Calculated properties

* elementary step HCOOH* + Cl* ⟶ HCOO* + HCl* on Cl-precovered Ru(0001) at 5.9 Cl per nm², 1.02 nm² cell: rev-vdW-DF2 (remark: the saddle is mainly another motion than the bond's breaking) r(O···H) of the scissile bond in the transition structure 1.67 Å, transition-state H–Cl distance for the bond being formed 1.33 Å, TS imaginary mode frequency with a frozen slab (absolute value) 24 1/cm, net charge on the adsorbate at the saddle point (Bader partitioning) -0.58 e, ZPE difference between transition state and initial state -0.08 eV
* the reaction CH3CH(CH3)OH* → CH3CH(CH3)O* + H* on Mo(110) precovered with 1.7 PhEt per nm², 1.75 nm² cell, PhEt: ethylbenzene: rev-vdW-DF2 (remark: the search may have missed a lower arrangement of the layer) r(O···H) of the scissile bond in the transition structure 1.19 Å, TS imaginary mode frequency with a frozen slab (absolute value) 1139 1/cm, net charge on the adsorbate at the saddle point (Bader partitioning) -0.40 e, ZPE difference between transition state and initial state -0.17 eV
* surface reaction HCOOH(ads) → HCOO(ads) + H(ads) on Ir(111) precovered with 1.2 ethylcyclopentadienyl groups per nm², 1.61 nm² cell: rev-vdW-DF2 r(O···H) of the scissile bond in the transition structure 1.40 Å, TS imaginary mode frequency with a frozen slab (absolute value) 443 1/cm, net charge on the adsorbate at the saddle point (Bader partitioning) -0.31 e, ZPE difference between transition state and initial state -0.15 eV
* Langmuir–Hinshelwood step acac(a) + H$_{2}$O(a) → Hacac(a) + OH(a) over Rh(100), Hacac: acetylacetone (enol), acac: acetylacetonate: rev-vdW-DF2 r(O···H) of the scissile bond in the transition structure 1.21 Å, transition-state O–H distance for the bond being formed 1.25 Å, TS imaginary mode frequency with a frozen slab (absolute value) 859 1/cm, net charge on the adsorbate at the saddle point (Bader partitioning) -0.94 e, ZPE difference between transition state and initial state -0.10 eV